Q: What does Stillinger-Weber (force field) give for Hg5STe4 (space group Imm2) (remark: without LO-TO splitting)?
A: The ω_max(Γ) is 326 cm⁻¹.